DFT results

Formula, Symmetry, System, Functional, Average volume per atom [Å³ per atom]
BiLiO₆Ti₂, R3, (0001) in-plane biaxial strain of -1.5%, PET-OMAD-S (machine-learned potential), 11.1
MoSnTe₄, P2/m, -, rev-vdW-DF2, 28.7
CoLi₂Mn₂O₈, C2/m, (001) in-plane biaxial strain of +1%, MACE-MPA-0 (machine-learned potential), 10.6
As₅Ga₇P₂, R3m, -, DFT-PBEsol, 21.9